Simulation summary

PET-OMat-S (machine-learned potential) run on Pt2CuIn (Pmmm, orthorhombic) finished: volume = 15.8 Å³ per atom
PET-OMAD-S (machine-learned potential) run on HfVTa4Nb4 (P-1, triclinic) finished: shear modulus (Hill average) = 27.03 GPa, Young's modulus (Hill average) = 76.56 GPa, highest zone-centre vibration of the computed cell = 191.1 cm⁻¹, energy of mixing from VTa2Nb2 and HfTa2Nb2 in the C2/m structure = -1.104 meV/atom, Poisson's ratio (Hill average) = 0.416, longitudinal speed of sound in a polycrystal = 3.870 km/s